DFT results

According to ωB97M-V/SMD//B3LYP-D4, the aqueous cleavage of the Si-H bond of Si(OSiH3)2(SiH3)-H (a cluster model of silicon's native oxide) by OH⁻ (3 further explicit waters, etchant at 1 mol/L, associative path) (remark: this method missed its lab check) has an electronic energy ΔE of the prereaction complex referenced to the free reactants of -28.3 kJ/mol, an Eel(TS1) − Eel(separated reactants) for Si–O bond formation with H transfer of -29.2 kJ/mol, an electronic energy of the intermediate adduct with respect to the isolated reactants of -85.4 kJ/mol, an electronic energy of the second transition state relative to the separated reactants (Si-H breaks and 2 H transfers) of -35.7 kJ/mol and a ΔE_elec of the product complex vs. separated reactants of -152.8 kJ/mol.
According to ωB97M-V/SMD//B3LYP-D4, aqueous Si–N bond cleavage in Si(NHSiH3)2F-NHSiH3 (Si3N4 cluster model) by H2O with the assistance of H3PO4 (with 3 extra explicit water molecules and 1 M etchant, via an associative route) (remark: this method missed its lab check) has an electronic energy ΔE of the prereaction complex referenced to the free reactants of -36.6 kJ/mol, an electronic energy of intermediate 1 (adduct) referenced to the infinitely separated reactants of -40.9 kJ/mol, a TS2 electronic energy (2 × H transfer, vs. free reactants) of -27.4 kJ/mol, an electronic energy ΔE of intermediate 2 (adduct) referenced to the free reactants of -75.7 kJ/mol, a ΔE(TS3, H transfer) relative to isolated reactants of -39.7 kJ/mol and an electronic energy change from the isolated reactants to intermediate 3 (adduct) of -71.7 kJ/mol.
According to ωB97M-V/SMD//B3LYP-D4, the aqueous cleavage of the Si-O bond of Si(OH)-O at a corner of the cube Si8O12, whose other corners bear H (a cluster model of SiO2) by HF2⁻ (with 3 extra explicit water molecules and 1 M etchant, via an associative route) (remark: this method missed its lab check) has an electronic energy ΔE of the prereaction complex referenced to the free reactants of -48.2 kJ/mol, an electronic energy of transition state 1 (silicon–fluorine bond formation) referenced to the infinitely separated reactants of -67.2 kJ/mol, an electronic energy of the intermediate adduct with respect to the isolated reactants of -70.7 kJ/mol, a relative electronic energy of transition state 2 (Si-O scission and H transfer, separated reactants as zero) of -16.9 kJ/mol and a ΔE_elec of the product complex vs. separated reactants of -50.7 kJ/mol.
At the ωB97M-V/SMD//B3LYP-D4 level, the aqueous-phase HCl attack that cleaves the Sn–O bond of the Sn-silicate model cluster Sn(OH)3-OSi(OH)3 (route starting with metal binding of the new group, in 1 M pre-associated etchant with 3 extra explicit solvent waters) (remark: this method missed its lab check; includes the metal's uptake of water; the metal may hold too few waters; forms with a further bridge, which can be much lower, were left out) shows an electronic energy ΔE of the prereaction complex referenced to the free reactants of -135.6 kJ/mol, an electronic energy of transition state 1 (tin–chlorine bond formation) referenced to the infinitely separated reactants of -108.5 kJ/mol, a relative electronic energy of IM1 with the bond uncleaved and a new non-water group on the metal center (separated reactants as zero) of -158.2 kJ/mol, a TS2 electronic energy (2 × H transfer, vs. free reactants) of -113.3 kJ/mol, a relative electronic energy of intermediate 2 with the bond uncleaved and a new ligand other than water at the metal center (separated reactants = 0) of -133.0 kJ/mol and an electronic energy of TS3 (Sn-O bond cleavage) relative to the separated reactants of -114.4 kJ/mol.
According to ωB97M-V/SMD//B3LYP-D4, aqueous-phase Si–H scission of Si(OH)3-H by the OH⁻ ion (with 3 extra explicit water molecules and 1 M etchant, via an associative route) (remark: this method missed its lab check) has an electronic energy ΔE of the prereaction complex referenced to the free reactants of -87.7 kJ/mol, an electronic energy of transition state 1 (silicon–oxygen bond formation) referenced to the infinitely separated reactants of -35.2 kJ/mol, an electronic energy of intermediate 1 (adduct) referenced to the infinitely separated reactants of -73.1 kJ/mol, a ΔE(TS2, Si–H cleavage) relative to separated reactants of -25.4 kJ/mol, an electronic energy change from the isolated reactants to the second intermediate (bond cleaved, center bearing a new group) of -56.9 kJ/mol and a ΔE(TS3, H transfer) relative to isolated reactants of -47.1 kJ/mol.
At the ωB97M-V/SMD//B3LYP-D4 level, the aqueous cleavage of the Si-O bond of Si(CH2Cl)(OH)2-OSiH3 (a cluster model of a low-k film or a silane's monolayer) by HF2⁻ (3 further explicit waters, etchant at 1 mol/L, associative path) (remark: this method missed its lab check) shows an electronic energy ΔE of the prereaction complex referenced to the free reactants of -50.8 kJ/mol, an Eel(TS1) − Eel(separated reactants) for Si–F bond formation with H transfer of -16.9 kJ/mol, an electronic energy of the intermediate adduct with respect to the isolated reactants of -41.7 kJ/mol, a relative electronic energy of transition state 2 (Si-O scission and H transfer, separated reactants as zero) of -25.5 kJ/mol and a ΔE_elec of the product complex vs. separated reactants of -53.1 kJ/mol.
At the ωB97M-V/SMD//B3LYP-D4 level, the aqueous cleavage of the Si-N bond of Si(NHSiH3)3-NH2 (a cluster model of silicon nitride) by water (helped by acetic acid) (with 3 extra explicit water molecules and 1 M etchant, via an associative route) (remark: this method missed its lab check) shows an electronic energy ΔE of the prereaction complex referenced to the free reactants of -59.4 kJ/mol, an electronic energy of transition state 1 (silicon–oxygen bond formation) referenced to the infinitely separated reactants of -36.4 kJ/mol, an electronic energy of intermediate 1 (adduct) referenced to the infinitely separated reactants of -51.7 kJ/mol, an electronic energy of TS2 (H transfer) relative to the separated reactants of -51.5 kJ/mol, an electronic energy ΔE of intermediate 2 (adduct) referenced to the free reactants of -69.5 kJ/mol and an electronic energy of TS3 (Si-N bond cleavage) relative to the separated reactants of -63.0 kJ/mol.
At the ωB97M-V/SMD//B3LYP-D4 level, aqueous Si-N scission with the HF/H3O⁺ pair as the etchant (Si(CH3)3-NHSiH3 cluster for SiCN) (3 extra explicit H2O, [preassociated etchant] = 1 M, direct route, no adduct) (remark: this method missed its lab check) shows an electronic energy ΔE of the prereaction complex referenced to the free reactants of -72.3 kJ/mol, an electronic energy of the transition state relative to the separated reactants (Si-F forms, Si-N breaks and H transfer) of -50.1 kJ/mol and a ΔE_elec of the product complex vs. separated reactants of -131.6 kJ/mol.
At the ωB97M-V/SMD//B3LYP-D4 level, the aqueous cleavage of the Si-N bond of SiF3-NHSi(OH)3 (a cluster model of silicon nitride) by HF with H3O⁺ (3 further explicit waters, etchant at 1 mol/L, its parts already together, associative path) (remark: this method missed its lab check) shows an electronic energy ΔE of the prereaction complex referenced to the free reactants of -45.2 kJ/mol, an Eel(TS1) − Eel(separated reactants) for Si–F bond formation with H transfer of -40.3 kJ/mol, an electronic energy of intermediate 1 (adduct) referenced to the infinitely separated reactants of -76.3 kJ/mol, an electronic energy of TS2 (H transfer) relative to the separated reactants of -50.0 kJ/mol, an electronic energy ΔE of intermediate 2 (adduct) referenced to the free reactants of -100.4 kJ/mol and an electronic energy of the third transition state relative to the separated reactants (Si-O forms and H transfer) of -88.5 kJ/mol.
According to ωB97M-V/SMD//B3LYP-D4, the reaction of the OH⁻ anion with Hf(OH)3–OHf(OH)3 (model compound for HfO2) that cleaves the Hf–O linkage in water (with 2 extra water molecules treated explicitly, 1 mol L⁻¹ etchant, via hydrolysis) (remark: this method missed its lab check; includes the metal's uptake of water; the metal may hold too few waters; forms with a further bridge, which can be much lower, were left out) has an electronic energy ΔE of the prereaction complex referenced to the free reactants of -199.3 kJ/mol, a transition-state electronic energy for Hf–O bond cleavage relative to separated reactants of -149.7 kJ/mol and a ΔE_elec of the product complex vs. separated reactants of -149.4 kJ/mol.
According to ωB97M-V/SMD//B3LYP-D4, the Si–N bond-breaking reaction between NH3 and Si(NH2)2(OH)-NHSiH3 (silicon nitride in the cluster approximation) under aqueous conditions (with 3 extra explicit water molecules and 1 M etchant, via an associative route) (remark: this method missed its lab check) has an electronic energy ΔE of the prereaction complex referenced to the free reactants of -40.2 kJ/mol, an electronic energy of transition state 1 (silicon–nitrogen bond formation) referenced to the infinitely separated reactants of -11.6 kJ/mol, an electronic energy of intermediate 1 (adduct) referenced to the infinitely separated reactants of -27.9 kJ/mol, an electronic energy of TS2 (H transfer) relative to the separated reactants of 17.3 kJ/mol, an electronic energy ΔE of intermediate 2 (adduct) referenced to the free reactants of 9.2 kJ/mol and a ΔE(TS3, H transfer) relative to isolated reactants of 12.7 kJ/mol.
At the ωB97M-V/SMD//B3LYP-D4 level, the aqueous cleavage of the Si-H bond of Si(SiH3)(OH)2-H (a cluster model of silicon) by OH⁻ (3 further explicit waters, etchant at 1 mol/L, associative path) (remark: this method missed its lab check) shows an electronic energy ΔE of the prereaction complex referenced to the free reactants of -87.2 kJ/mol, an electronic energy of transition state 1 (silicon–oxygen bond formation) referenced to the infinitely separated reactants of -46.2 kJ/mol, an electronic energy of intermediate 1 (adduct) referenced to the infinitely separated reactants of -70.0 kJ/mol, a ΔE(TS2, Si–H cleavage) relative to separated reactants of -41.4 kJ/mol, an electronic energy change from the isolated reactants to the second intermediate (bond cleaved, center bearing a new group) of -58.1 kJ/mol and a ΔE(TS3, H transfer) relative to isolated reactants of -52.5 kJ/mol.
At the ωB97M-V/SMD//B3LYP-D4 level, NH3 attack on a TaO(OH)2-OTaO(OH)2 cluster representing Ta2O5 with Ta–O bond rupture in aqueous medium (3 additional explicit waters, etchant concentration 1 mol/L, via initial coordination of the entering group to the metal) (remark: this method missed its lab check; includes the metal's uptake of water; the metal may hold too few waters; forms with a further bridge, which can be much lower, were left out) shows an electronic energy ΔE of the prereaction complex referenced to the free reactants of -172.6 kJ/mol, an electronic energy of transition state 1 (tantalum–nitrogen bond formation) referenced to the infinitely separated reactants of -100.0 kJ/mol, a ΔE_elec (separated reactants → INT, bond intact, new metal-bound group other than H2O) of -160.9 kJ/mol, a ΔE(TS2, Ta–O cleavage) relative to separated reactants of -99.6 kJ/mol and a ΔE_elec of the product complex vs. separated reactants of -124.8 kJ/mol.
According to ωB97M-V/SMD//B3LYP-D4, the aqueous oxidation of the Si-Si bond of Si(OH)F2-SiH3 (a cluster model of silicon) by HO2⁻ (3 further explicit waters, etchant at 1 mol/L, multistep oxidation) (remark: this method missed its lab check) has an electronic energy ΔE of the prereaction complex referenced to the free reactants of -89.8 kJ/mol, an electronic energy of the first transition structure (Si–O formation accompanied by 2 H transfers) measured from the reactants at infinite separation of -44.6 kJ/mol, an electronic energy of the intermediate adduct with respect to the isolated reactants of -109.9 kJ/mol, an electronic energy of the second transition state relative to the separated reactants (Si-O forms, Si-Si breaks, O-O breaks and H transfer) of -72.4 kJ/mol and a ΔE_elec of the product complex vs. separated reactants of -669.4 kJ/mol.
According to ωB97M-V/SMD//B3LYP-D4, the aqueous cleavage of the Si-H bond of Si(OSiH3)3-H (a cluster model of silicon's native oxide) by HO2⁻ (keeping its O-O bond) (with 3 extra explicit water molecules and 1 M etchant, via an associative route) (remark: this method missed its lab check) has an electronic energy ΔE of the prereaction complex referenced to the free reactants of -33.0 kJ/mol, an electronic energy of transition state 1 (silicon–oxygen bond formation) referenced to the infinitely separated reactants of -27.0 kJ/mol, an electronic energy of the intermediate adduct with respect to the isolated reactants of -75.7 kJ/mol, an electronic energy at the second saddle point (breaking Si···H bond, transfer of H) with the separated reactants taken as zero of -11.8 kJ/mol and a ΔE_elec of the product complex vs. separated reactants of -110.0 kJ/mol.
At the ωB97M-V/SMD//B3LYP-D4 level, bond-breaking attack by aqueous F⁻ on the Si–O bond of the Sn-silicate model cluster Si(OH)3–OSn(OH)3 (with 3 extra explicit water molecules and 1 M etchant, via an associative route) (remark: this method missed its lab check; includes the metal's uptake of water; the metal may hold too few waters; forms with a further bridge, which can be much lower, were left out) shows an electronic energy ΔE of the prereaction complex referenced to the free reactants of -141.2 kJ/mol, an electronic energy of transition state 1 (silicon–fluorine bond formation) referenced to the infinitely separated reactants of -102.6 kJ/mol, an electronic energy of intermediate 1 (adduct) referenced to the infinitely separated reactants of -107.0 kJ/mol, a TS2 electronic energy (2 × H transfer, vs. free reactants) of -76.0 kJ/mol, an electronic energy ΔE of intermediate 2 (adduct) referenced to the free reactants of -127.3 kJ/mol and an electronic energy of TS3 (Si-O bond cleavage) relative to the separated reactants of -113.1 kJ/mol.
According to ωB97M-V/SMD//B3LYP-D4, the splitting of the silicon–nitrogen bond of Si(OH)2-NH in the Si(OH)2NH(SiH2NH) ring, a molecular model of silicon nitride, on reaction with HF in water (microsolvated by 3 additional H2O, c(etchant) = 1 mol/L, direct path without an adduct) (remark: this method missed its lab check) has an electronic energy ΔE of the prereaction complex referenced to the free reactants of -54.3 kJ/mol, an electronic energy of the transition state relative to the separated reactants (Si-F forms and Si-N breaks) of -45.0 kJ/mol and a ΔE_elec of the product complex vs. separated reactants of -170.4 kJ/mol.
According to ωB97M-V/SMD//B3LYP-D4, the splitting of the silicon–nitrogen bond of SiF2-NH in the SiF2NH(SiH2NH)2 ring, a molecular model of silicon nitride, on reaction with HF in water (with 3 extra explicit water molecules and 1 M etchant, via an associative route) (remark: this method missed its lab check) has an electronic energy ΔE of the prereaction complex referenced to the free reactants of -24.2 kJ/mol, an Eel(TS1) − Eel(separated reactants) for Si–F bond formation with H transfer of -10.2 kJ/mol, an electronic energy of intermediate 1 (adduct) referenced to the infinitely separated reactants of -61.9 kJ/mol, a TS2 electronic energy (2 × H transfer, vs. free reactants) of -29.8 kJ/mol, an electronic energy ΔE of intermediate 2 (adduct) referenced to the free reactants of -82.2 kJ/mol and a third-transition-state electronic energy ΔE measured from the isolated reactants (Si–O bond making) of -64.9 kJ/mol.
According to ωB97M-V/SMD//B3LYP-D4, F⁻-promoted aqueous Si-Si hydrolysis in SiH(SiH3)2-SiH3 (Si cluster model) (with 3 extra explicit water molecules and 1 M etchant, via an associative route) (remark: this method missed its lab check) has an electronic energy ΔE of the prereaction complex referenced to the free reactants of -23.7 kJ/mol, an electronic energy of the first transition structure (Si–O formation accompanied by 2 H transfers) measured from the reactants at infinite separation of 52.6 kJ/mol, an electronic energy of intermediate 1 (adduct) referenced to the infinitely separated reactants of 42.3 kJ/mol, an electronic energy of the second transition state (Si–Si bond breaking) with respect to the isolated reactants of 68.2 kJ/mol, an electronic energy change from the isolated reactants to the second intermediate (bond cleaved, center bearing a new group) of 62.9 kJ/mol and an electronic energy of the third transition state (3 hydrogen transfers) with respect to the isolated reactants of 67.1 kJ/mol.
At the ωB97M-V/SMD//B3LYP-D4 level, the aqueous cleavage of the Si-Si bond of SiH2-SiH2 in the ring SiH2(SiH2)4 (a cluster model of amorphous silicon) by F⁻ (3 further explicit waters, etchant at 1 mol/L, associative path) (remark: this method missed its lab check) shows an electronic energy ΔE of the prereaction complex referenced to the free reactants of -44.2 kJ/mol, an electronic energy of transition state 1 (silicon–fluorine bond formation) referenced to the infinitely separated reactants of -11.3 kJ/mol, an electronic energy of intermediate 1 (adduct) referenced to the infinitely separated reactants of -19.4 kJ/mol, an electronic energy change from the isolated reactants to the second intermediate (bond cleaved, center bearing a new group) of 6.4 kJ/mol, an electronic energy of the third intermediate relative to the separated reactants (with the bond broken and a new group on the center) of -1.1 kJ/mol and an electronic energy ΔE of transition state 4 (H transfer) with respect to the free reactants of 20.9 kJ/mol.
According to ωB97M-V/SMD//B3LYP-D4, the reaction of the F⁻ anion with Si(GeH3)2F–GeH3 (model compound for SiGe) that cleaves the Si–Ge linkage in water (with 3 extra explicit water molecules and 1 M etchant, via an associative route) (remark: this method missed its lab check) has an electronic energy ΔE of the prereaction complex referenced to the free reactants of -32.2 kJ/mol, an electronic energy of intermediate 1 (adduct) referenced to the infinitely separated reactants of -61.2 kJ/mol, a ΔE(TS2, Si–Ge cleavage) relative to separated reactants of -20.7 kJ/mol, an electronic energy change from the isolated reactants to the second intermediate (bond cleaved, center bearing a new group) of -23.4 kJ/mol, an electronic energy of the third intermediate relative to the separated reactants (with the bond broken and a new group on the center) of -22.1 kJ/mol and an electronic energy ΔE of transition state 4 (H transfer) with respect to the free reactants of -4.9 kJ/mol.
At the ωB97M-V/SMD//B3LYP-D4 level, In–O bond cleavage in In(OH)2(H2O)-OIn(OH)2(H2O) (In2O3 cluster model) by HO2⁻ in aqueous solution with the anion's O–O bond left intact (3 additional explicit waters, etchant concentration 1 mol/L, via initial coordination of the entering group to the metal) (remark: this method missed its lab check; includes the metal's uptake of water; the metal may hold too few waters; forms with a further bridge, which can be much lower, were left out) shows an electronic energy ΔE of the prereaction complex referenced to the free reactants of -132.8 kJ/mol, a relative electronic energy of IM1 with the bond uncleaved and a new non-water group on the metal center (separated reactants as zero) of -138.7 kJ/mol, a TS2 electronic energy (2 × H transfer, vs. free reactants) of -116.6 kJ/mol, a relative electronic energy of intermediate 2 with the bond uncleaved and a new ligand other than water at the metal center (separated reactants = 0) of -149.0 kJ/mol, an electronic energy of TS3 (In-O bond cleavage) relative to the separated reactants of -109.2 kJ/mol and a ΔE_elec of the product complex vs. separated reactants of -115.3 kJ/mol.
According to ωB97M-V/SMD//B3LYP-D4, the aqueous cleavage of the Si-Si bond of SiH3-SiH3 (a cluster model of silicon) by water (helped by NH3) (with 3 extra explicit water molecules and 1 M etchant, via an associative route) (remark: this method missed its lab check) has an electronic energy ΔE of the prereaction complex referenced to the free reactants of -17.9 kJ/mol, an Eel(TS1) − Eel(separated reactants) for Si–O bond formation with H transfer of 19.4 kJ/mol, an electronic energy of intermediate 1 (adduct) referenced to the infinitely separated reactants of 9.5 kJ/mol, an electronic energy of the second transition state (Si–Si bond breaking) with respect to the isolated reactants of 22.3 kJ/mol, an electronic energy change from the isolated reactants to the second intermediate (bond cleaved, center bearing a new group) of 11.0 kJ/mol and a ΔE(TS3, H transfer) relative to isolated reactants of 16.8 kJ/mol.
At the ωB97M-V/SMD//B3LYP-D4 level, the aqueous cleavage of the B-N bond of B(OH)2-NHB(NH2)2 (a cluster model of boron nitride) by HF2⁻ (with 3 extra explicit water molecules and 1 M etchant, via an associative route) (remark: this method missed its lab check) shows an electronic energy ΔE of the prereaction complex referenced to the free reactants of -49.3 kJ/mol, an electronic energy of transition state 1 (boron–fluorine bond formation) referenced to the infinitely separated reactants of -16.5 kJ/mol, an electronic energy of intermediate 1 (adduct) referenced to the infinitely separated reactants of -46.3 kJ/mol, a TS2 electronic energy (2 × H transfer, vs. free reactants) of -9.5 kJ/mol, an electronic energy ΔE of intermediate 2 (adduct) referenced to the free reactants of -73.2 kJ/mol and an electronic energy of TS3 (B-N bond cleavage) relative to the separated reactants of -42.9 kJ/mol.
At the ωB97M-V/SMD//B3LYP-D4 level, aqueous Si-N scission with the HF/H3O⁺ pair as the etchant (Si(CH3)2(NH2)-NHSiH3 cluster for SiCN) (3 additional explicit water molecules, 1 M preassociated etchant, associative pathway) (remark: this method missed its lab check) shows an electronic energy ΔE of the prereaction complex referenced to the free reactants of -113.7 kJ/mol, an Eel(TS1) − Eel(separated reactants) for Si–F bond formation with H transfer of -93.5 kJ/mol, an electronic energy of intermediate 1 (adduct) referenced to the infinitely separated reactants of -125.2 kJ/mol, an electronic energy of TS2 (H transfer) relative to the separated reactants of -120.7 kJ/mol, an electronic energy ΔE of intermediate 2 (adduct) referenced to the free reactants of -154.2 kJ/mol and an electronic energy of TS3 (Si-N bond cleavage) relative to the separated reactants of -132.4 kJ/mol.
At the ωB97M-V/SMD//B3LYP-D4 level, the reaction of the OH⁻ anion with Ga(OH)2(H2O)–PH2 (model compound for GaP) that cleaves the Ga–P linkage in water (with 4 extra water molecules treated explicitly, 1 mol L⁻¹ etchant, via hydrolysis) (remark: this method missed its lab check; includes the metal's uptake of water; the metal may hold too few waters) shows an electronic energy ΔE of the prereaction complex referenced to the free reactants of -133.4 kJ/mol, an electronic energy of the intermediate relative to the separated reactants (with the bond broken and no new group other than water on the metal) of -47.0 kJ/mol, an electronic energy of TS2 (H transfer) relative to the separated reactants of -41.9 kJ/mol and a ΔE_elec of the product complex vs. separated reactants of -122.6 kJ/mol.
At the ωB97M-V/SMD//B3LYP-D4 level, the aqueous cleavage of the Al-N bond of Al(OH)2(H2O)-NHAl(OH)2(H2O) (a cluster model of AlN) by HBr (3 further explicit waters, etchant at 1 mol/L, its parts already together, direct path with no adduct) (remark: this method missed its lab check; includes the metal's uptake of water; the metal may hold too few waters; forms with a further bridge, which can be much lower, were left out) shows an electronic energy ΔE of the prereaction complex referenced to the free reactants of -117.6 kJ/mol, an electronic energy of the transition state relative to the separated reactants (Al-Br forms and Al-N breaks) of -33.6 kJ/mol and a ΔE_elec of the product complex vs. separated reactants of -125.5 kJ/mol.
According to ωB97M-V/SMD//B3LYP-D4, the reaction of the OH⁻ anion with Si(OH)2F–OSi(OH)3 (model compound for SiO2) that cleaves the Si–O linkage in water (with 6 extra explicit water molecules and 1 M etchant, via an associative route) (remark: this method missed its lab check) has an electronic energy ΔE of the prereaction complex referenced to the free reactants of -125.2 kJ/mol, an Eel(TS1) − Eel(separated reactants) for Si–O bond formation with H transfer of -93.2 kJ/mol, an electronic energy of the intermediate adduct with respect to the isolated reactants of -140.3 kJ/mol, a ΔE(TS2, Si–O cleavage) relative to separated reactants of -87.0 kJ/mol and a ΔE_elec of the product complex vs. separated reactants of -114.1 kJ/mol.
At the ωB97M-V/SMD//B3LYP-D4 level, aqueous-phase silicon–nitrogen bond scission by HF in silicon oxynitride modeled as the Si(OSiH3)(NH2)2-NHSiH3 cluster (with 3 extra explicit water molecules and 1 M etchant, via an associative route) (remark: this method missed its lab check) shows an electronic energy ΔE of the prereaction complex referenced to the free reactants of -55.8 kJ/mol, an electronic energy of transition state 1 (silicon–fluorine bond formation) referenced to the infinitely separated reactants of -44.5 kJ/mol, an electronic energy of intermediate 1 (adduct) referenced to the infinitely separated reactants of -122.0 kJ/mol, an electronic energy of the second transition state relative to the separated reactants (Si-O forms and 2 H transfers) of -43.0 kJ/mol, an electronic energy ΔE of intermediate 2 (adduct) referenced to the free reactants of -152.1 kJ/mol and a ΔE(TS3, H transfer) relative to isolated reactants of -109.6 kJ/mol.
According to ωB97M-V/SMD//B3LYP-D4, cleavage of the Si–C bond in Si(OH)3-CH3, a molecular model of low-k organosilicate glass, by the HF2⁻ ion in water (with 3 extra explicit water molecules and 1 M etchant, via an associative route) (remark: this method missed its lab check) has an electronic energy ΔE of the prereaction complex referenced to the free reactants of -55.9 kJ/mol, an electronic energy of transition state 1 (silicon–fluorine bond formation) referenced to the infinitely separated reactants of 4.6 kJ/mol, an electronic energy of the intermediate adduct with respect to the isolated reactants of -30.6 kJ/mol, a relative electronic energy of transition state 2 (Si-C scission and H transfer, separated reactants as zero) of 96.6 kJ/mol and a ΔE_elec of the product complex vs. separated reactants of -150.0 kJ/mol.
According to ωB97M-V/SMD//B3LYP-D4, the Si(OH)3-NH2 + H3O⁺ acid hydrolysis reaction in water (Si–N cleavage, silicon nitride cluster model) (with 3 extra explicit water molecules and 1 M etchant, via an associative route) (remark: this method missed its lab check) has an electronic energy ΔE of the prereaction complex referenced to the free reactants of -83.9 kJ/mol, an electronic energy of transition state 1 (silicon–oxygen bond formation) referenced to the infinitely separated reactants of -81.5 kJ/mol, an electronic energy of intermediate 1 (adduct) referenced to the infinitely separated reactants of -97.2 kJ/mol, an electronic energy of TS2 (H transfer) relative to the separated reactants of -79.2 kJ/mol, an electronic energy ΔE of intermediate 2 (adduct) referenced to the free reactants of -81.5 kJ/mol and an electronic energy of TS3 (Si-N bond cleavage) relative to the separated reactants of -63.4 kJ/mol.
According to ωB97M-V/SMD//B3LYP-D4, the reaction of the HF2⁻ anion with Sc(OH)2(H2O)–OSc(OH)2(H2O) (model compound for Sc2O3) that cleaves the Sc–O linkage in water (3 additional explicit waters, etchant concentration 1 mol/L, via initial coordination of the entering group to the metal) (remark: this method missed its lab check; includes the metal's uptake of water; the metal may hold too few waters; forms with a further bridge, which can be much lower, were left out) has an electronic energy ΔE of the prereaction complex referenced to the free reactants of -149.7 kJ/mol, an electronic energy of transition state 1 (scandium–fluorine bond formation) referenced to the infinitely separated reactants of -133.5 kJ/mol, a relative electronic energy of IM1 with the bond uncleaved and a new non-water group on the metal center (separated reactants as zero) of -214.6 kJ/mol, a ΔE‡_elec (separated reactants → TS2, Sc–F bond formation) of -170.5 kJ/mol, a relative electronic energy of intermediate 2 with the bond uncleaved and a new ligand other than water at the metal center (separated reactants = 0) of -238.8 kJ/mol and an electronic energy of the third transition state (2 hydrogen transfers) with respect to the isolated reactants of -181.2 kJ/mol.